Calculated properties

According to HISS, interstitial K in α-quartz SiO2 (P3221) (net spin 1 μB at charge 0 and 0 μB at charge -1, in a metastable form at charge -1) (remark: one charge is never the lowest (negative U)) has a mass-weighted displacement ΔQ between charge states 0 and -1 of 7.51 amu^½ Å and a maximum atomic displacement between charge states 0 and -1 of 1.05 Å.

According to HSE06, scandium on the hafnium site in monoclinic HfO2 (P21/c) (total magnetization (μB): 2 for q = +1, 1 for q = 0) (remark: the same atoms are lower as another defect) has a mass-weighted displacement ΔQ between charge states +1 and 0 of 3.08 amu^½ Å and a maximum atomic displacement between charge states +1 and 0 of 0.20 Å.

At the r²SCAN level, a native gallium interstitial in monoclinic InGaZnO4 (P2/m) (cation-ordered structure, total magnetic moment 1 μB for q = +2 and 0 μB for q = +1, metastable configuration at q = +1) (remark: one charge is never the lowest (negative U); the same atoms are lower as another defect) shows a mass-weighted displacement ΔQ between charge states +2 and +1 of 1.53 amu^½ Å and a maximum atomic displacement between charge states +2 and +1 of 0.11 Å.

At the HISS level, the oxygen-hydrogen pair (O_i–H_i) in diamond cubic Si (total magnetization (μB): 0 for q = +1, 1 for q = 0) (remark: one charge is never the lowest (negative U)) shows a mass-weighted displacement ΔQ between charge states +1 and 0 of 1.15 amu^½ Å and a maximum atomic displacement between charge states +1 and 0 of 0.13 Å.

At the DD-r²SCAN level, the hydrogen-germanium pair (H_i–Ge_Ga) in wurtzite GaN (M_tot = 1 μ_B at q = +1, M_tot = 0 μ_B at q = 0, metastable state at q = +1) (remark: one charge is never the lowest (negative U); the pair isn't bound at some charges) shows a mass-weighted displacement ΔQ between charge states +1 and 0 of 2.32 amu^½ Å and a maximum atomic displacement between charge states +1 and 0 of 0.30 Å.

According to HISS, the vacancy-germanium pair (V_N–Ge_Si) in beta-Si3N4 (at the N site with 3 Si neighbors (average distance 1.74 Å), spin moment 1 μB in the -2 charge state and 0 μB in the -3 charge state, with the -3 charge state in a metastable structure) has a mass-weighted displacement ΔQ between charge states -2 and -3 of 2.35 amu^½ Å and a maximum atomic displacement between charge states -2 and -3 of 0.25 Å.

At the r²SCAN level, an oxygen vacancy in β-Ga2O3 (at the O site with 3 Ga neighbors (average distance 1.87 Å), spin moment 1 μB in the +1 charge state and 0 μB in the 0 charge state, with the +1 charge state in a metastable structure) (remark: one charge is never the lowest (negative U)) shows a mass-weighted displacement ΔQ between charge states +1 and 0 of 3.33 amu^½ Å and a maximum atomic displacement between charge states +1 and 0 of 0.24 Å.

According to r²SCAN, interstitial rhodium in 4H-SiC (total magnetization (μB): 1 for q = +2, 2 for q = +1) (remark: the spin is unsure) has a mass-weighted displacement ΔQ between charge states +2 and +1 of 1.18 amu^½ Å and a maximum atomic displacement between charge states +2 and +1 of 0.08 Å.

According to HSE06, a near-interface O vacancy in Al2O3/4H-SiC(0001) (a-Al2O3/4H-SiC(000-1) C-face, interface 2, 2.2 Å into the a-Al2O3, site bonded to 3 Al) (remark: one site in one model; includes a wider rearrangement of the stack; not converged with the cell's size; a lower structure may be missing; this method missed its lab check; includes rebonding) has a mass-weighted displacement ΔQ between charge states +2 and 0 of 11.2 amu^½ Å.

At the HSE06 level, H_i near the a-Al2O3/a-InGa3Zn2O8 interface (d = 0.9 Å from interface 1 into a-InGa3Zn2O8, bonding: 1 O (q = +1), 1 Ga + 1 Zn (q = -1)) (remark: one site in one model; one charge is only metastable; the glass itself may hold the carrier; its depth differs with its charge; this method missed its lab check; includes rebonding) shows a mass-weighted displacement ΔQ between charge states +1 and -1 of 14.2 amu^½ Å.

According to DD-r²SCAN, Ni on Al's site in wurtzite AlN (P63mc) (net spin 3 μB at charge 0 and 2 μB at charge -1) has a mass-weighted displacement ΔQ between charge states 0 and -1 of 0.89 amu^½ Å and a maximum atomic displacement between charge states 0 and -1 of 0.12 Å.